Simulation summary

We ran ωB97M-V//ωB97X-D3(BJ) on the appearance of O⁺ from gaseous BO(OH) under electron impact (co-products: B(OH) + 2 e⁻) (remark: not checked against measurements) and found that its thermochemical threshold E$_{th}$(0 K) is 21.42 eV.
When dissociative ionization of gaseous Mg(OAc)$_{2}$ by electron impact to give Mg(OAc), rearranged OAc⁺ and 2 outgoing electrons is calculated with r²SCAN-D4//ωB97X-D3(BJ) (remark: not checked against measurements), the thermochemical threshold E$_{th}$(0 K) is 13.19 eV.
When the gas-phase dissociative ionization e⁻ + ReF3 → ReF2⁺ + F + 2 e⁻ is calculated with PBE0-D3(BJ)//ωB97X-D3(BJ) (remark: not checked against measurements), the thermochemical threshold E$_{th}$(0 K) is 13.64 eV.
We ran PBE0-D3(BJ)//ωB97X-D3(BJ) on the gas-phase DI channel e⁻ + NbOF$_{3}$ → 2e⁻ + NbOF$_{2}$⁺ + F (remark: not checked against measurements) and found that its thermochemical threshold E$_{th}$(0 K) is 14.93 eV.
We ran B2GP-PLYP-D3(BJ)//ωB97X-D3(BJ) on the gas-phase dissociative electron attachment e⁻ + Te(OH)(OiPr) → Te(OiPr) + OH⁻ (remark: not checked against measurements) and found that its thermochemical threshold E$_{th}$(0 K) is 1.07 eV.
We ran B2GP-PLYP-D3(BJ)//ωB97X-D3(BJ) on the gas-phase dissociative ionization e⁻ + SiI(NMe2)3 → Si(NMe2)3 + I⁺ + 2 e⁻ (remark: not checked against measurements) and found that its thermochemical threshold E$_{th}$(0 K) is 13.87 eV.
When the gas-phase ion-pair formation e⁻ + HSO2 → SO2⁺ + H⁻ + e⁻ is calculated with CCSD(T)//ωB97X-D3(BJ) (remark: not checked against measurements), the thermochemical threshold E$_{th}$(0 K) is 12.27 eV.
We ran r²SCAN-D4//ωB97X-D3(BJ) on the gas-phase dissociative ionization e⁻ + SiCl3(OSiH3) → SiCl2(OSiH3) + Cl⁺ + 2 e⁻ (remark: not checked against measurements) and found that its thermochemical threshold E$_{th}$(0 K) is 17.71 eV.